DFT results

With r2SCAN meta-GGA, we obtain for Mg2TiRh4In (space group P4/mmm, tetragonal) a formation energy of -0.73 eV per atom.
Calculations on RbK5P2 (space group P3m1) (+0.75% biaxial strain in the (0001) plane) with Hartree-Fock yield a volume of 40.2 Å³ per atom.
With DFT (PBEsol), we obtain for Zn5S4Se (space group R3m, rhombohedral) a hole mass (harmonic mean over directions) of 0.377 m_e, a shear modulus (Hill average) of 33.36 GPa, a Young's modulus (Hill average) of 87.24 GPa, an elastic constant C11 of 128.7 GPa and an elastic constant C12 of 53.07 GPa.
With DFT (PBEsol), we obtain for Ta3C2 (space group R-3c, rhombohedral) a bulk modulus of 299 GPa.
Calculations on Na4Se3S (space group P3m1, trigonal) with HSE06 hybrid DFT yield a density of 3.018 g/cm³, a mean distance to the nearest neighbour of 2.668 Å, a lattice constant a of 4.635 Å, a lattice constant c of 10.67 Å, a mean distance from Se to its nearest neighbour of 2.380 Å and a mean distance from S to its nearest neighbour of 2.289 Å.
In experiments on SnO2 (P42/mnm), the formation enthalpy is -577.6 kJ/mol (298 K). Calculations on tin dioxide (SnO2) (space group I-4, tetragonal) with r2SCAN meta-GGA yield a formation energy of -1.39 eV per atom.
Calculations on In2GaAl2Sb5 (space group R3m, rhombohedral) with r2SCAN meta-GGA yield a calculated smallest direct gap of 0.220 eV.
Calculations on Mn3Co (space group Pm-3m) with DFT (PBEsol) (remark: doubtful) yield a density of states within about 0.2 eV of the Fermi level of 1.378 states/eV per atom, a mean Fermi velocity of 2.798 10⁵ m/s, a shear modulus (Hill average) of 157.7 GPa, a Young's modulus (Hill average) of 404.7 GPa, an elastic constant C11 of 424.9 GPa and an elastic constant C12 of 253.5 GPa.
With r2SCAN+rVV10, we obtain for AgSn2 (space group R-3m, rhombohedral) (remark: doubtful) a mean Fermi velocity of 10.31 10⁵ m/s.
Calculations on CsBaSb (space group P4/nmm) with DFT-LDA yield a formation energy of -0.80 eV per atom.
With r2SCAN+rVV10, we obtain for Lu2Zr2O7 (space group C2/m, monoclinic) a calculated band gap of 4.52 eV.
Calculations on Ta4GaInC2 (space group P-6m2, hexagonal) (cell parameters taken from Ta4GaAlC2) with DFT (PBEsol) yield a density of states within about 0.2 eV of the Fermi level of 0.377 states/eV per atom.